Computed values

Compound, Space group, Method, Remark, Volume [Å³/atom]
orthorhombic Cu3PBi, Pmm2, PET-MAD-S 1.6 (machine-learned potential), doubtful: it relaxed to a cell whose proportions differ from the given one's by over 8%, 18
tetragonal Na5MnSO2, P4/mmm, CHGNet 0.3.0 (machine-learned potential), -, 20